DFT results

| compound | system | functional | ¹⁴N Fermi contact hyperfine constant [MHz] | dipolar hyperfine coupling T of ¹⁴N (A∥ = A_iso + 2T) [MHz] | CQ(¹⁴N) [MHz] | site spin magnetisation (Voronoi-cell integration) [electrons] |
|---|---|---|---|---|---|---|
| aluminum nitride | lithium on the aluminum site, charge -1, spin 1/2, about C3v symmetry, nucleus: N with 4 Al at 1.89 to 1.91 Å, 2.88 Å from the atom with the most spin, mean of 3 alike | PBEsol on HSE06 geometries | 2.51 | 2.45 | 0.20 | 0.046 |